Simulation summary

At the HSE06 ΔSCF on r2SCAN geometries level, an In atom (with a share of the trapped electrons; neighbours O at 2.07, 2.13 and 2.21 Å; nearest metal In at 2.84 Å; 1.78 Å from the defect) at an O vacancy holding one H (charge -1; as H on metal; the missing O was bonded to 2 In and 1 Zn; nearest metals In at 1.6 Å, In at 1.8 Å, Zn at 2.2 Å, Zn at 2.6 Å and In at 3.4 Å) in amorphous InGaZnO4 of low density (5.24 g/cm³) (remark: not checked against measurements; a learned potential made the glass; metals trap two of the electrons, and in HSE06 such forms are almost never as stable as charge +1; without the cell's charged background, about 0.2 eV higher per unit of positive charge) shows a core-level In 3d binding-energy shift (relative to its element's mean in the defect-free film) of -0.17 eV.